Q: What does r2SCAN+rVV10 give for the rock-salt MgO (100)/cubic LuNiSb (100) interface, lattice match 4?
A: The work per unit area to separate the interface into two free surfaces is 0.900 J/m^2, the shortest nearest-neighbour distance across the interface is 1.93 Å and the interface dipole is -0.768 eV.

Task: estimate the r2SCAN+rVV10 result for Cmcm VB(010) on Pmmm KAuO2(010) (remark: this method failed a lab check: work of separation).
Answer: work per unit area to separate the interface into two free surfaces 4.73 J/m^2